First-principles data

Crystal, Space group, System, Theory, Remark, Result
blue gold (In2Au), -, "substitutional Ag on the In site, dopant: Ag, 6.25%", r²SCAN, -, DOS within ~0.4 eV of E_F 0.325 states/eV per atom
hexagonal barium disilicide, P6/mmm, "substitutional Cr on the Si site, 1 out of 24", PBEsol+SOC, -, DOS within ~0.4 eV of E_F 0.511 states/eV per atom; total spin magnetic moment of the cell 3.665 μB; largest atomic spin magnetic moment 3.443 μB; largest orbital moment magnitude on any atom 0.018 μB
rhombohedral VTi4C2N3, R3m, "substitutional Pb on the Ti site (site 1 of 4), 1 out of 16", HISS, -, DOS within ~0.4 eV of E_F 0.261 states/eV per atom
Ta3WMo8, P1, "neutral Ta vacancy (site 2 of 3), 24-atom cell", vdW-DF, -, DOS within ~0.4 eV of E_F 0.697 states/eV per atom
orthorhombic CrV2Ti2, Fmmm, -, r2SCAN+rVV10, -, DOS within ~0.4 eV of E_F 1.443 states/eV per atom
trigonal Rh2MoZr3, P-3m1, "substitutional Au on the Rh site (site 1 of 3), 1 out of 12", r²SCAN, -, DOS within ~0.4 eV of E_F 0.559 states/eV per atom
tetragonal Mo5W2Nb, I4/mmm, "neutral Mo-on-W antisite defect, periodic cell with 32 atoms", r2SCAN+SOC, -, DOS within ~0.4 eV of E_F 0.469 states/eV per atom
orthorhombic AgRhMg3, Cmcm, -, optB88-vdW, -, DOS within ~0.4 eV of E_F 0.391 states/eV per atom
tetragonal Nb3B2, P4/mbm, "substitutional Au on the Nb site (6-fold site), 1 out of 18", HSE06, -, DOS within ~0.4 eV of E_F 0.280 states/eV per atom
Ca2Mg3Ga, R-3m, "neutral Ga-on-Mg antisite, 24-atom cell", r2SCAN+D4, -, DOS within ~0.4 eV of E_F 0.534 states/eV per atom
Laves phase Bi2Rb, -, -, WC, "doubtful: the k-mesh, or the interpolation on it, may be too coarse", DOS within ~0.4 eV of E_F 0.366 states/eV per atom
ZrNbFe2As2, Pmn21, -, PBEsol, -, DOS within ~0.4 eV of E_F 0.739 states/eV per atom
tetragonal AgTi2, I4/mmm, -, PBEsol, -, DOS within ~0.4 eV of E_F 0.816 states/eV per atom
L12 Rh3V, -, "substitutional Si on the Rh site, 1 out of 24", PBEsol, -, DOS within ~0.4 eV of E_F 0.775 states/eV per atom
cubic AlRh2Mg, Fm-3m, -, LDA, -, DOS within ~0.4 eV of E_F 0.313 states/eV per atom
monoclinic Cr2FeTe4, C2/m, "substitutional Bi on the Te site (5-fold site), 1 out of 16", HSE06, -, DOS within ~0.4 eV of E_F 0.165 states/eV per atom; spin polarisation in the vicinity of the Fermi level 51.81 %; total spin magnetic moment of the cell 37.46 μB; largest atomic spin magnetic moment 3.426 μB
TiNbC, R3m, "P substituting for C (site 2 of 2), 1 in 8", PBEsol, -, DOS within ~0.4 eV of E_F 0.664 states/eV per atom
hexagonal Sn5AlMn6Zr, P-6m2, "substitutional Sb on the Sn site (site 2 of 4), dopant: Sb, 6.67%", PBEsol, "doubtful: the average over energy may be far from the value at the Fermi level itself, and can even change the other way", DOS within ~0.4 eV of E_F 0.600 states/eV per atom; spin polarisation in the vicinity of the Fermi level 5.55 %
tetragonal In4Ag3Ba, P4/mmm, "neutral In vacancy, periodic cell with 32 atoms", HSE06, -, DOS within ~0.4 eV of E_F 0.393 states/eV per atom
triclinic Sn3SiC2, P1, -, HSE06, -, DOS within ~0.4 eV of E_F 0.097 states/eV per atom
cubic Mo2NbTi, F-43m, "neutral Ti-on-Mo antisite defect (next to 4 Mo and 4 Ti), periodic cell with 32 atoms", r²SCAN, -, DOS within ~0.4 eV of E_F 1.142 states/eV per atom
orthorhombic Rh4LaSr2Sb3, C222, "substitutional Co on the Rh site (site 1 of 3), 1 out of 12", PBEsol, -, DOS within ~0.4 eV of E_F 0.646 states/eV per atom; spin polarisation in the vicinity of the Fermi level -2.89 %; total spin magnetic moment of the cell 1.476 μB; largest atomic spin magnetic moment 1.058 μB
In8N7As, Pm, "neutral In vacancy (site 5 of 8), 32-atom cell", HSE06, "doubtful: the cell, or its vacuum, may be too small for this result", DOS within ~0.4 eV of E_F 0.087 states/eV per atom
Sn4SiGe5, Cm, "neutral Sn vacancy (site 3 of 4), 30-atom cell", MS1, -, DOS within ~0.4 eV of E_F 0.213 states/eV per atom